First-principles data

formula, symmetry, theory, result
Ti₂MnB₂, "Immm, no. 71", r2SCAN, enthalpy of formation -0.67 eV/atom
YPt₄In, "F-43m, no. 216", r2SCAN, electronic density of states at the Fermi level N(EF) 0.59 per eV per atom
CuAl, "P4/mmm, no. 123", r2SCAN, minimum Cu–Al interatomic distance 2.57 Å
Ca2LaNbO6, Pc, r2SCAN, energy above the hull (EAH) 0.0 meV per atom; E_coh per atom 6.53 eV/atom; ρ 4.97 g/cm3